## ZnGe4S5 [I4/mmm, no. 139], under 6 GPa
WC results
atomic volume: 18 Å3/atom

## NiAuAg6In4 [Cm, no. 8], (010)-plane biaxial strain: -2%
r2SCAN results
atomic volume: 18 Å3/atom

## MgI2, atomically thin sheet
PBE results
calculated electronic band gap: 3.7 eV

## stannite Cu2MgSnSe4
PBEsol results
calculated electronic band gap: 0.0 eV